First-principles data

r²SCAN+rVV10 with HSE06 band edges gives the point defect Zn(Ga) in MgGa2SnAs4 (I-42m) (in the growth that favours it most) a formation energy with Fermi level in mid gap of 0.33 eV. r²SCAN predicts that the (0 0 1) surface plane of AgCuHgSiS4 (I-4) (terminated by Ag (out of AgCu), with 2 S beneath and, on the other side, terminated by Cu (out of AgCu), with 2 S beneath) has a mean surface energy of 0.33 J/m² and a mean tensile surface stress averaged over directions of 0.1 N/m. r²SCAN+rVV10 gives the (1 1 -2) surface plane of Ba3Mg2Sb4 (C2/m) (Mg-terminated, with Sb beneath) an outer atoms move out from slab middle (Mg) of -0.38 Å. HSE gives the (1 0 0) surface plane of Hg2GeO4 (Fddd) (terminated by 2 O, with Hg2Ge beneath, from the bulk band edges) an electron affinity of 5.24 eV. r²SCAN predicts that the (1 1 0) surface plane of TaMnRuRh (F-43m) (TaMnRuRh-terminated, with TaMnRuRh beneath) has a tensile surface stress averaged over directions of 3.0 N/m. HSE gives the (110) surface of MgAlON (Pca21) (ending in MgO over AlN, from the bulk band edges) an electron affinity of 1.33 eV. r²SCAN gives the (1 1 0) surface plane of α-tin(II) tungstate (O-terminated, with O, O, W and O beneath, from the bulk band edges) an ionization potential of 5.94 eV. r²SCAN predicts that the (1 1 1) surface plane of MnGa3 (P42/mnm) (terminated by a half layer of Ga, with Ga beneath) has a tensile surface stress averaged over directions of 0.4 N/m. r²SCAN with HSE06 band edges predicts that Hg vacancy in HgZnS2 (Pmn21) (remark: further charges may be stable) has a transition level above valence band (+2/0) of 0.53 eV, a transition level below conduction band (+2/0) of 0.96 eV, a transition level above valence band (0/-2) of 0.63 eV and a transition level below conduction band (0/-2) of 0.87 eV. r²SCAN gives the (0 0 1) surface plane of Ba2Nb5O9 (P4/mmm) (Ba-terminated, with O beneath and, on the other side, terminated by 2 O, with Nb beneath) a mean surface energy of 1.11 J/m² and a mean tensile surface stress averaged over directions of 2.2 N/m. r²SCAN+U gives the (0 1 1) surface plane of orthorhombic oxovanadium(IV) sulfate (terminated by a half layer of O, with S, a half layer of O and 2 O beneath) a surface energy of 0.58 J/m2. r²SCAN gives the (1 1 -1) surface plane of SnGe2O6 (C2/c) (O-terminated, with Ge beneath) a filled surface states above valence top of 0.85 eV and a tensile surface stress averaged over directions of -0.5 N/m.